| Crystal | Space group | System | Theory | Result |
|---|---|---|---|---|
| Bi₆WO₁₂ | No. 148 | - | DD-r²SCANH with spin-orbit coupling | difference between the lowest direct and fundamental band gaps (E_dir − E_g) in DD-r2SCANH 0.35 eV |
| LaPdGa | No. 62 | - | r2SCAN | net magnetization 0.00 μB/atom |
| ScTaC | No. 59 | - | r²SCAN+rVV10 | atomic volume 15.3 Å³/atom |
| SrSiO3 | P-1 | - | the study of doping limits (r²SCAN, against HSE06's band edges) | n-type doping limit below the conduction band minimum 0.64 eV; p-type doping limit relative to the valence band maximum 0.47 eV |
| Sc₂Te | No. 62 | (100) surface plane | r2SCAN | E_vac − E_F 3.74 eV |
| Ba₈Zr₇TiO₂₄ | No. 221 | - | r²SCAN0 | ΔE_f -3.63 eV atom⁻¹ |
| InAl2N3 | Cmc21 | (010) surface | r²SCAN+rVV10 | VBM depth below vacuum 5.59 eV |
| CdSiAsP | No. 24 | - | r²SCAN+rVV10 | calculated density 4.58 g/cm^3; energy above the lowest-energy combination of other phases 6 meV atom⁻¹; cohesive energy E_c 3.42 eV atom⁻¹ |
| MgS | F-43m | Ag on Mg's site | r²SCAN, against HSE06's band edges | acceptor ionisation energy (E_A − E_V) 1.98 eV; defect luminescence band maximum 2.15 eV; classical capture barrier 2.92 eV |
| PtGe₄ | No. 68 | - | r2SCAN | bulk modulus B_0 96 GPa |
| Co₂Ir | No. 8 | (201̄) surface plane | r2SCAN | H adsorption energy (r2SCAN) -0.709 eV |
| Rb₂V₃O₈ | No. 100 | - | r²SCAN+U | e_33,max 0.38 C/m²; highest longitudinal piezoelectric charge constant 12.1 pC/N; maximum shear-mode piezoelectric charge coefficient 25.5 pC/N; hydrostatic charge constant (d_h) 8.0 pC/N; minimum principal piezoelectric strain coefficient for a field along the polar axis -0.6 pC/N; highest e31,f of a substrate-clamped film 0.24 C/m² |
| LiMgSn | F-43m | elements: Mg and Sn | r2SCAN | minimum Mg/Sn site-exchange energy 0.42 eV |
| Th₅Sn₃ | No. 193 | - | r²SCAN+rVV10 | degree of elongation of the equilibrium particle shape 1; particle flatness (Wulff model) 1.11; Wulff area fraction of the main facet family 31 %; Wulff-averaged surface energy 1.406 J m-2; 5 nm particle formation energy -0.235 eV atom⁻¹; Wulff shape sphericity Ψ 0.98 |
| MnAl₃ | No. 63 | - | r2SCAN | atomic volume 15.2 Å³/atom |
| CuCd2GaTe4 | I-42m | (001) surface | r2SCAN | surface energy γ 0.43 J m-2 |
| Sc₂Mo | No. 129 | compare: elements | RPBE | V_0 (RPBE) 21.94 Å³/atom; formation energy computed using the RPBE functional 0.029 eV atom⁻¹; maximum local magnetic moment (RPBE) 0.29 μ_B |
| BaPb₂(SO₄)₃ | No. 1 | - | HSE06 | calculated E_g^SOC 5.25 eV |
| AgCd₂GaS₄ | No. 31 | - | the study of doping limits (r²SCAN, against HSE06's band edges) | p-type doping limit relative to the valence band maximum 0.70 eV; n-type doping limit below the conduction band minimum 0.25 eV |
| Cu2CdIn2Se5 | Cm | - | r²SCAN+rVV10 | net magnetization 0.00 μB/atom |
| AlSbI₆ | No. 12 | - | HSE06 | calculated band gap 2.68 eV |
| Ti₃Co₄Ga | No. 166 | - | r2SCAN | bulk modulus B_0 174 GPa |
| MnZrO₃ | No. 148 | (101̄4) surface plane | r2SCAN | surface energy γ 0.92 J m-2 |
| Sc₅SiSe₄ | No. 87 | - | PBEsol | net magnetization 0.00 μB/atom |